First-principles data

| crystal | symmetry | case | theory | remark | ΔBE(Al 2p) vs. defect-free bulk [eV] |
|---|---|---|---|---|---|
| zinc-blende AlAs | F-43m | Cu on Al's site, charge -2, atom: Al with 4 As at 2.41 to 2.48 Å, 4.0 Å from the defect | PBEsol ΔSCF on r2SCAN geometries | such values missed their lab check, which had only other elements; one k-point can split like atoms by about 0.3 eV | -0.70 |